Computed values

Formula	Symmetry	Case	Functional	Remark	Result
SnSi11	C222	neutral Si vacancy (site 4 of 5), 24-atom cell	HSE	-	calculated HOMO-LUMO energy gap ΔE_HL 0.000 eV
monoclinic Ca2LaRuO6	Pc, monoclinic	Na atom occupying a Ca lattice site (6-fold site), 1/8 substitution	HISS	not the ground state	calculated HOMO-LUMO energy gap ΔE_HL 1.696 eV; total spin magnetic moment of the cell 11 Bohr magnetons; largest local magnetic moment (spin contribution) 1.952 Bohr magnetons
rhombohedral InAl2BAs4	R3m, rhombohedral	neutral antisite As on the Al sublattice (site 2 of 2), 32-atom supercell	r²SCAN	-	calculated HOMO-LUMO energy gap ΔE_HL 0.000 eV
Hf3Ti2S4Se6	-	neutral Ti vacancy (next to 4 S and 2 Se) in a sheet, 30-atom cell	HSE	-	calculated HOMO-LUMO energy gap ΔE_HL 0.000 eV
monoclinic LaAsP	P21/c, monoclinic	Ge atom occupying an As lattice site, 25% Ge-doped	WC	-	calculated HOMO-LUMO energy gap ΔE_HL 0.000 eV
SnS2	Fd-3m	Fe substituting for Sn, 6.25% Fe	DD-r2SCANH	-	calculated HOMO-LUMO energy gap ΔE_HL 2.128 eV; total spin magnetic moment of the cell 2 Bohr magnetons; largest local magnetic moment (spin contribution) 2.514 Bohr magnetons
InGa5BAs7	R3m	Cd substituting for In, 1 in 4	GGA-PBEsol	-	calculated HOMO-LUMO energy gap ΔE_HL 0.000 eV
monoclinic Rb2AcLaS4	P2/m, monoclinic	P atom occupying a S lattice site (next to 2 Ac, 1 La and 3 Rb), 1/16 substitution	DD-RSH-CAM	-	calculated HOMO-LUMO energy gap ΔE_HL 2.040 eV; total spin magnetic moment of the cell 1 Bohr magnetons; largest local magnetic moment (spin contribution) 0.653 Bohr magnetons
LiCrS2	C2/m	neutral Li interstitial, 32-atom cell	HSE	-	calculated HOMO-LUMO energy gap ΔE_HL 0.000 eV; total spin magnetic moment of the cell 0.999 Bohr magnetons; largest local magnetic moment (spin contribution) 3.021 Bohr magnetons
triclinic BiNbO4	P-1, triclinic	Be atom occupying a Bi lattice site (6-fold site), 1/4 substitution	DD-r2SCANH	-	calculated HOMO-LUMO energy gap ΔE_HL 1.200 eV
Ag2HgGeSe2Te2	C2	Cd substituting for Hg, 1 in 4	r²SCAN	-	calculated HOMO-LUMO energy gap ΔE_HL 0.141 eV
rhombohedral Al6Ge5	R-3c, rhombohedral	Cd atom occupying a Ge lattice site (6-fold site), 1/20 substitution	HSE	-	calculated HOMO-LUMO energy gap ΔE_HL 0.081 eV
Li3BiO4	P2/c	-	HSE06@PBE	-	calculated HOMO-LUMO energy gap ΔE_HL 3.129 eV
rhombohedral Ga3AlN3P	R3m, rhombohedral	-	GGA-PBEsol	-	calculated HOMO-LUMO energy gap ΔE_HL 0.196 eV
Sc2IrBiO8	Cmmm	-	BEEF-vdW	not the ground state	calculated HOMO-LUMO energy gap ΔE_HL 0.000 eV
rhombohedral MgLa2GeO6	R-3, rhombohedral	Ni atom occupying a Ge lattice site, 1/4 substitution	HSE03	-	calculated HOMO-LUMO energy gap ΔE_HL 3.059 eV
Hg2SeTe	P3m1	P substituting for Te (site 1 of 3), 1 in 9	WC	-	calculated HOMO-LUMO energy gap ΔE_HL 0.000 eV
cubic Ra2IrNiO6	Fm-3m, cubic	Au atom occupying a Ni lattice site, 1/4 substitution	HSE	doubtful: the moment doesn't fit the electron count, so bands are partly filled on this k-mesh	calculated HOMO-LUMO energy gap ΔE_HL 0.000 eV; total spin magnetic moment of the cell 12.25 Bohr magnetons; largest local magnetic moment (spin contribution) 1.774 Bohr magnetons
FeSi-type RuSi	P213, cubic	Pt atom occupying a Ru lattice site, 1/16 substitution	GGA-PBEsol	doubtful: the moment doesn't fit the electron count, so bands are partly filled on this k-mesh	calculated HOMO-LUMO energy gap ΔE_HL 0.000 eV
In6P4AsSb	P3m1	neutral In vacancy (site 1 of 6), 36-atom cell	HSE12	doubtful: the moment doesn't fit the electron count, so bands are partly filled on this k-mesh	calculated HOMO-LUMO energy gap ΔE_HL 0.000 eV; total spin magnetic moment of the cell 2 Bohr magnetons; largest local magnetic moment (spin contribution) 0.436 Bohr magnetons
TaAs	I41md	-	r2SCAN+rVV10	-	calculated HOMO-LUMO energy gap ΔE_HL 0.000 eV
monoclinic Ba2OsHO6	Cm, monoclinic	neutral vacant O site (site 5 of 5), 30-atom supercell	HSEsol	not the ground state	calculated HOMO-LUMO energy gap ΔE_HL 0.361 eV; total spin magnetic moment of the cell 5 Bohr magnetons; largest local magnetic moment (spin contribution) 0.947 Bohr magnetons
In3GaAs4	Amm2	Ge substituting for In (site 2 of 4), 1 in 12	r2SCAN-L	-	calculated HOMO-LUMO energy gap ΔE_HL 0.000 eV
In2Ga2PAs3	Amm2	Pb substituting for In, 1 in 8	r2SCAN+rVV10	-	calculated HOMO-LUMO energy gap ΔE_HL 0.000 eV